Simulation summary

compound  symmetry  case  theory  remark  ionisation energy [eV]  experimental value
trigonal PdNa2C2  P-3m1, #164  (11-20) surface plane, 4.5 Å thin film  HSE06@PBE  -  3.87  -
rhombohedral CoYO3  R-3c, #167  (11-20) surface plane, 7.9 Å thin film  LDA  -  5.46  -
In2SeS  P3m1  sheet, 1 layer  PBE+D3(BJ)  doubtful  6.29  -
trigonal Ge4Si3C  P3m1, #156  (11-20) surface plane, 9.5 Å thin film  PBE  -  4.72  -
hexagonal Y2Ca2CAs2  P-6m2, #187  (11-20) surface plane, 4.2 Å thin film  PBEsol  -  2.98  -
monoclinic KSbS2  C2/c, #15  (0 0 1) surface plane, 5.9 Å thin film  PBE  -  4.88  -
zinc-blende InP  F-43m, #216  (1 1 0) surface plane, 12.6 Å thin film  PBEsol+D3  -  5.14  ionisation energy = 5.68 eV (single crystal, (110) face, photoelectric threshold)
InAlPAs  R3m  (11-20) surface, 8.2 Å film  LDA  -  5.45  -
orthorhombic SnSiO4  Pmn21, #31  (1 0 0) surface plane, 4.4 Å thin film  HSE06@PBE  -  8.16  -
α-SnO  P4/nmm  sheet, 4 layers  PBE+D3  -  4.21  SnO (P4/nmm): ionisation energy = 4.65 eV (film, p-type, measured in air, photoelectron spectroscopy in air)
Pt4SeS3Te4  -  2D sheet  PBEsol  doubtful  6.07  -
rhombohedral Sn2HfS6  R-3, #148  2D sheet, 2 monolayers  PBE  -  6.81  -